Simulation summary

At the r²SCAN level, orthorhombic Zr2TiVSi4 [Pmm2] (under 6 GPa pressure) shows a volume of 15.6 Å³/atom.

At the DFT-LDA level, tetragonal Pb2OS [P-4m2] shows a volume of 21.5 Å³/atom.